Calculated properties

compound, symmetry, case, functional, remark, result
Si-Si cleavage by HF₂⁻(aq) in silicon modeled as the SiH₃-SiH₃ cluster, -, "explicit solvation by 4 further H2O, 1 mol dm⁻³ etchant, by an associative mechanism", LC-ωPBE-D3(BJ)/SMD//B3LYP-D4, this method missed its lab check, Gibbs free energy barrier at 25 °C (largest rise from the reactants or any preceding minimum) 110.6 kJ/mol; log10(k_Eyring/s⁻¹) per bond at 25 °C with 1 mol/L etchant -6.6
GaAs(110)-supported Pd_6 cluster (bare support), -, minimum-energy surface-parallel geometry, r2SCAN+rVV10, the flat form isn't level, "minimum Pd–Pd distance within the cluster 2.79 angstrom; minimum distance to surface As atoms 2.34 angstrom; Bader net charge on the supported cluster (positive = electron-deficient) -1.39 e; net spin magnetisation of the cluster by Hirshfeld partitioning 0.0 Bohr magnetons; cluster–support adhesion energy, E_adh (gas-phase cluster fixed in the adsorbed geometry as reference, positive for binding) 17.68 eV"
"amorphous mixed oxide of indium, gallium and zinc in the atomic proportions 1:2:1", -, "Ga atom (bonded to 5 O; 2.91 Å from the defect) at interstitial H (charge -1; as a hydroxyl; nearest metals Zn at 2.5 Å, Zn at 2.5 Å, Ga at 2.6 Å, Ga at 2.6 Å and Ga at 2.9 Å)", HSE06 on r2SCAN geometries, "such values missed their lab check; a learned potential made the glass; metals trap two of the electrons, and in HSE06 such forms are almost never as stable as charge +1; includes a lasting rearrangement of the glass", ⁷¹Ga quadrupole coupling C_Q (eQV_zz/h) 21.0 MHz
theta-Al₂O₃, -, "F–F defect pair (FO–FO), minimum-energy configuration at every charge state", DD-r2SCAN, not checked against measurements, acceptor level (0/−) above Ev 7.43 eV; pressure coefficient of the (0/-1) charge transition level with respect to the valence band edge 17 meV/GPa; pressure coefficient of EC − ε(0/-1) 29 meV/GPa
amorphous Ga-Zn oxide (Ga:Zn = 2:1), -, "Ga atom (bonded to 5 O; 3.13 Å from the defect) at interstitial H (charge -1; as H on metal; nearest metals Ga at 1.6 Å, Zn at 2.1 Å, Ga at 2.3 Å, Ga at 2.9 Å and Ga at 3.1 Å)", LAK on r2SCAN geometries, "such values missed their lab check; a learned potential made the glass; usually not the lowest form at this charge; includes a lasting rearrangement of the glass; the sign means little, as η is near 1", ⁷¹Ga quadrupole coupling C_Q (eQV_zz/h) -24.2 MHz
rutile GeO2, P42/mnm, "Cr on Ge's site, charge -1, spin 3/2, about D2h symmetry, nucleus: Ge with 6 O at 1.84 to 1.92 Å, 2.86 Å from the atom with the most spin, mean of 2 alike", HSE06, the isotropic part lacks core polarization, ⁷³Ge principal hyperfine coupling constant of smallest magnitude -6.38 MHz; ⁷³Ge A-tensor principal component (second largest in magnitude) -6.40 MHz; largest-magnitude principal value of the ⁷³Ge hyperfine tensor -6.90 MHz
"amorphous mixed oxide of indium, gallium and zinc in the atomic proportions 1:3:2", -, O atom (of those within 4 Å) whose 1s level changes most at interstitial H (charge -1), r2SCAN ΔSCF, not checked against measurements; a learned potential made the glass; some sites aren't minima in HSE06; some sites include a lasting rearrangement of the glass; most sites probably have a lower form, "O 1s binding energy shift scatter (1σ, 31 sites) 0.43 eV"
amorphous Ga-Zn oxide (Ga:Zn = 1:2), -, "O atom (bonded to 1 Ga and 2 Zn; 3.89 Å from the defect) at interstitial H (charge -1; as a hydroxyl; nearest metals Zn at 2.5 Å, Ga at 2.5 Å, Zn at 2.6 Å, Ga at 2.7 Å and Zn at 2.8 Å)", r2SCAN, "not checked against measurements; a learned potential made the glass; it may ionize in a larger cell; metals trap two of the electrons, and in HSE06 such forms are almost never as stable as charge +1; without the cell's charged background, about 0.2 eV higher per unit of positive charge; with the core hole its sign may differ", "initial-state O 1s core-level binding energy shift relative to the O average in the defect-free film -0.37 eV; O 1s binding energy shift in the initial-state approximation, relative to the same atom without the defect 0.10 eV"
clean (111) surface of bixbyite Y₂O₃, -, "top Y atom (originally bonded to 5 O) carrying 3 OCH3 (the surface has 3 H on its O atoms), simulation cell with a 1.94 nm² cross-section parallel to the surface", r2SCAN+rVV10, -, Y Bader charge 2.22 e; sum of the Bader charges of the ligands -2.46 e; outward displacement of the Y atom -0.06 angstrom; d_min(Y–surface) 2.13 angstrom; number of remaining Y–surface bonds 3
amorphous ternary oxide containing gallium and zinc in a mole ratio of 1 to 5, -, "O atom (bonded to 1 Ga and 2 Zn; 3.94 Å from the defect) at interstitial H (charge -1; as a hydroxyl; nearest metals Ga at 2.3 Å, Zn at 2.6 Å, Zn at 2.7 Å, Ga at 2.7 Å and Ga at 3.4 Å)", r2SCAN, "such values missed their lab check; a learned potential made the glass; metals trap two of the electrons, and in HSE06 such forms are almost never as stable as charge +1", ¹⁷O NMR quadrupolar coupling parameter C_Q 4.64 MHz; quadrupolar asymmetry parameter ηQ 0.31
cubic RuAl, Pm3̄m, "Cl atom adsorption on the (110) surface, unreconstructed vicinal (5 4 1̄) surface, steps along [11̄1], 10.9 Å terraces, one Cl per 10.3 Å of step, Cl at the step bonded to 1 step-foot, 1 terrace and 1 step-edge Ru", PBEsol, converged only to about 0.04 eV, WF shift vs. the pristine surface -0.03 eV
As₂Se₃ in the amorphous state, -, "reaction Se-Se + H2O → Se-OH + H-Se of one molecule with one Se-Se bond, d(Se–Se) = 2.36 Å, site selected for a low-lying TS, attacked Se (1 Se + 1 As), leaving Se (1 Se + 1 As, at 99° to the bond)", r2SCAN+rVV10, a learned potential made the glass, zero-point correction ΔE_ZPE for the intact molecule adjacent to the bond before reaction (vs. isolated molecule and pristine glass) 0.05 eV; zero-point vibrational energy correction to the reaction energy (isolated molecule and bare glass as reactants) -0.01 eV
cubic Sc₂O₃, Ia3̄, K in an interstitial position (Kᵢ), HSE06, the carriers may be the host's own; a lower state may be missing; the host's gap may be too narrow; this method missed its lab check, donor level (+/0) above Ev 4.90 eV; donor level (+/0) below Ec 0.81 eV
CH₃CH₂O adsorbate on Rh(111) precovered with ethylcyclopentadienyl at an areal density of 1.9 nm⁻², -, 1.57 nm² of surface per periodic cell, optB88-vdW//rev-vdW-DF2, the same calculation in rev-vdW-DF2 missed its lab check on clean surfaces, "ΔEf (vs. CH₄(g), H₂O(g), H₂(g)) 1.28 eV"
gas-phase dissociative ionization e⁻ + Sn(MeCp)2 → Sn(MeCp) + MeCp⁺ + 2 e⁻, -, -, r2SCAN-D4//ωB97X-D3(BJ), not checked against measurements; a ground state's spin is unsure, thermochemical threshold at 0 K 10.35 eV
N₂H₄(ads) → NH₂NH(ads) + H(ads) on Ru(0001) at a CO precoverage of 9.8 nm⁻², -, 1.02 nm² of surface per periodic cell, harmonic transition-state theory on RPBE//rev-vdW-DF2, -, "200 °C forward rate constant, log10(k/s⁻¹) 1.5; 300 °C forward rate constant, log10(k/s⁻¹) 3.6; 400 °C forward rate constant, log10(k/s⁻¹) 5.0; log10 of the site-normalized backward rate constant in s⁻¹ at unit coverages, 300 °C -0.5"
bare InP(110) surface, -, "Hf atom (bonded to 4 N, and to P of the surface) of intact adsorbed Hf(NMe2)4, surface coverage 0.68 nm⁻²", PBEsol ΔSCF on r2SCAN+rVV10 geometries, "its lab check passed, but had no case like this; its calibration, in a metal, may not carry over; less sure for a transition metal in a compound", "EB(Hf 4f7/2) (adsorbate-free surface E_vac = 0, calibrated to one experimental line) 20.45 eV"
"amorphous mixed oxide of indium, gallium and zinc in the atomic proportions 2:1:2", -, "Zn atom (bonded to 4 O; 2.34 Å from the defect) at interstitial H (charge -1; as a hydroxyl; nearest metals Zn at 2.3 Å, Zn at 2.4 Å, In at 2.4 Å, Zn at 2.5 Å and Ga at 3.3 Å)", r2SCAN, "not checked against measurements; a learned potential made the glass; it may ionize in a larger cell; metals trap two of the electrons, and in HSE06 such forms are almost never as stable as charge +1; without the cell's charged background, about 0.2 eV higher per unit of positive charge; with the core hole its sign may differ", "initial-state Zn 1s core-level binding energy shift relative to the Zn average in the defect-free film -0.08 eV; Zn 1s binding energy shift in the initial-state approximation, relative to the same atom without the defect -0.26 eV"
"Ge(100)-(2×1), with one SH and one H on each dimer, and every SH on the same side of the row", -, "etch step (*Ge)2(*GeH)Ge(SH) + HF(g) + HF(g) → (*Ge)(*GeH)GeF(SH) + *GeH + HF(g) (HF breaking the Ge-Ge back bond, with a second HF as the proton's relay), at a site where one Ge atom starts bonded to S at 2.26, Ge at 2.45, Ge at 2.46, Ge at 2.50 Å, 1.28 nm² cell", HSE06-D3(BJ)//r2SCAN+rVV10, r2SCAN+rVV10 missed its lab check on barriers, forward activation barrier starting from the adsorbed reactant 1.70 eV; ETS − E_separated reactants 0.84 eV; backward barrier from the adsorbed product state 0.59 eV
Si₄O₅N₂ layer on the (001) surface of silicon, -, "Si atom (bonded to 1 O at 1.62 Å, 2 N at 1.70 to 1.77 Å and 1 S at 2.12 Å; bonded to the added S; 3.6 Å into the amorphous Si4O5N2 from the interface) at an N dangling bond (backed by two Si) with S in place of the N (charge 0; 4.0 Å into the amorphous Si4O5N2 from the interface) in a stack", r2SCAN ΔSCF on HSE06 geometries, atoms' shifts narrowly missed their lab check; one small model of the interface; the frozen core made Si's shifts 12% too large in test molecules, defect-induced shift in the Si 2p binding energy of the same atom 0.03 eV
"amorphous mixed oxide of indium, gallium and zinc in the atomic proportions 2:1:1", -, "O atom (neighbours In at 2.08 Å (which has 5 O), In at 2.10 Å (4 O), In at 2.27 Å (4 O), In at 2.30 Å (5 O); 2.69 Å from the defect) at an O vacancy (charge 0; the missing O was bonded to 3 In and 1 Zn; nearest metals Zn at 1.5 Å, In at 2.1 Å, In at 2.1 Å, In at 2.6 Å and In at 3.5 Å)", HSE06 on r2SCAN geometries, "such values missed their lab check; a learned potential made the glass; it may ionize in a larger cell; the sign means little, as η is near 1", ¹⁷O NMR quadrupolar coupling parameter C_Q 2.28 MHz; quadrupolar asymmetry parameter ηQ 0.98
"step in which adsorbed cyclo[CH(SiI₂)CHCHCHCH] gives up I to the Si-terminated ZrSi₂(021) surface (axes c < a < b), leaving cyclo[CH(SiI)CHCHCHCH]*", -, -, r2SCAN+rVV10//rev-vdW-DF2, the same calculation in rev-vdW-DF2 missed its lab check; the saddle is mainly another motion than the bond's breaking, reaction barrier measured from the adsorbed reactant 0.12 eV
cubic RhAl, Pm3̄m, "Zr impurity, chemical potentials bounded by the elemental phases or spontaneous vacancy formation, competing compounds not considered", RPBE on r2SCAN geometries, the same calculation in r2SCAN missed its lab check, "equilibrium activation energy Q for diffusion via Al vacancies in the Rh-rich limit, measured from its lowest-energy site 2.07 eV; activation energy for Al-vacancy-mediated diffusion at equilibrium under Al-rich conditions, referenced to the most stable site 3.66 eV"
an O vacancy near the interface of nitrided SiO2 on 4H-SiC(11-20), -, "2.6 Å into the amorphous SiO2 from interface 1, at a site bonded to 2 Si", r2SCAN, one site in one model; its rebonding leaves an atom further out short of a bond; not converged with the cell's size; a charge may be bound only by the small cell; the same calculation in HSE06 missed its lab check, defect effective U parameter centered on charge state +1 -2.14 eV
first saddle point on the reaction path for Ge–Si bond breaking by water with H₃PO₄ assistance in the water-solvated SiGe model cluster GeH₂(OH)-SiH₃, -, "3 further explicit waters, etchant at 1 mol/L, direct path with no adduct; at this point: Ge-O forms, Ge-Si breaks and H transfer", B3LYP-D4/C-PCM, -, Ge–Si distance to the leaving group 3.349 angstrom; magnitude of the imaginary wavenumber 74 1/cm; internuclear distance of the nascent Ge–O bond 1.850 angstrom; angle between the incoming and leaving groups at the reaction center 173 deg
tetragonal MoSi₂, I4/mmm, "decohesion at a (001) layer of titanium atoms substituting for molybdenum, C11b structure, 2.44 Ti per nm² or 1 per 4 primitive cells of the plane, charge-neutral cell, cleaved between atomic planes 1.33 Å apart, Si-terminated on both sides, Ti at the relaxed surface after cleavage", r2SCAN, -, work function φ (of the face with Ti) 4.40 eV
initially clean Si(100)-p(2×2) (asymmetric dimers) with 6.8 HF/nm² added, -, "recoil ejection of H from the surface, PKA: H with 1 H–Si bond to the surface, depth from topmost atom: 1.88 Å, direction: outward normal, cell: 1.18 nm², temperature: 0 K", r2SCAN molecular dynamics, this method missed its lab check on differences between elements' cohesive energies, energy threshold for recoil-induced ejection (E_thr) 3.63 eV; threshold recoil energy divided by the unrelaxed removal energy 1.04
h-BN, -, "Be–vacancy defect pair (BeB–VN), at the measured lattice, charge -1, spin 1/2, about C2v symmetry, nucleus: N with 3 B at 1.43 to 1.47 Å, 1.47 Å from the atom with the most spin, mean of 2 alike", HSE06, -, ¹⁴N principal hyperfine coupling constant (smallest in magnitude) -2.67 MHz; intermediate-magnitude principal value of the ¹⁴N hyperfine tensor -3.09 MHz; largest-magnitude principal value of the ¹⁴N hyperfine tensor -3.45 MHz; part of the ¹⁴N hyperfine constant a_iso due to core-electron spin polarization 0.31 MHz
orthorhombic ordered Mg₀.₅Zn₀.₅O, Pmc2₁, "La atom occupying a Zn lattice site (LaZn), atomically ordered alloy", DD-RSH-CAM, a further charge may be stable; this method missed its lab check, most positive stable charge state 1 e; lowest thermodynamically stable charge state 0.00 e
cubic AuAl₂, Fm3̄m, "free-standing [110] nanowire (d = 0.77 nm), Al₇Au₄ per period, 11 atoms in total", PBEsol on rescaled r2SCAN geometries, -, "electronic density of states at the Fermi energy, N(EF) 0.445 states/(eV atom)"
wurtzite ZnO with Na on 8.33% of the cation sites and Al on 8.33% of the cation sites, -, "stress-free, one quasi-random Zn40Na4Al4O48 cell, lowest unconstrained path found for polarization reversal in 48 formula units", HSE06 on r2SCAN+rVV10 geometries, not checked against measurements, switching barrier Eb 43.1 meV per formula unit
InN, -, "Mo atom occupying an In lattice site (MoIn), +3 charge state, 1 × 10²⁰ defects per cm³, excluding scattering by free carriers, isotropic average", r2SCAN + T-matrix and Boltzmann transport, this method missed its lab check on dopants that give free carriers; the defect's scattering is probably a little low; the change in the bonds probably reaches beyond the atoms calculated, κph at T = 200 K 75.8 W/(m·K); κph at T = 400 K 41.3 W/(m·K); κph at T = 600 K 29.2 W/(m·K)